DFT results

SrPdPt2O6 [Cmmm] was studied in SevenNet-0 (machine-learned potential), where its formation enthalpy equals -1.04 eV atom⁻¹.
Within r²SCAN, CsZnAgSe₂ [Cmme, orthorhombic] is found to have a formation enthalpy of -0.88 eV atom⁻¹.
In3Ga3P4As2 [P3m1] was studied in HSE06 (remark: doubtful: it includes the strain energy of another functional's geometry), where its formation enthalpy equals -0.37 eV atom⁻¹.
HfZrPt₂S₆Se₂ [Cm, monoclinic] was studied in BEEF-vdW, where its formation enthalpy equals -0.99 eV atom⁻¹.
Within PBEsol, Ti₂Rh [I4/mmm, tetragonal] is found to have a formation enthalpy of -0.64 eV atom⁻¹.
CdBeSe₂ [Cm, monoclinic] was studied in mBEEF (remark: doubtful: it includes the strain energy of another functional's geometry), where its formation enthalpy equals -0.72 eV atom⁻¹.
Within PBEsol+D3, CaAlGaTe4 [Ama2] (remark: doubtful: it includes the strain energy of another functional's geometry) is found to have a formation enthalpy of -0.70 eV atom⁻¹.
Within r²SCAN, Rh₂Cu₃ [R-3m, rhombohedral] is found to have a formation enthalpy of 0.04 eV atom⁻¹.
CaAl₂B₂O₇ [R32, rhombohedral] was studied in r²SCAN, where its formation enthalpy equals -3.11 eV atom⁻¹.
BaHfAs₂O₈ [P-3, trigonal] was studied in SevenNet-0 (machine-learned potential), where its formation enthalpy equals -2.25 eV atom⁻¹.
strontium dioxide [Immm, orthorhombic] was studied in MACE-MPA-0 (machine-learned potential), where its formation enthalpy equals -2.09 eV atom⁻¹. Experimentally, SrO2 (tetragonal, I4/mmm) has a formation enthalpy of -633.5 kJ/mol (298 K).
YScV₂O₈ [I-4, tetragonal] was studied in GAM, where its formation enthalpy equals -2.50 eV atom⁻¹.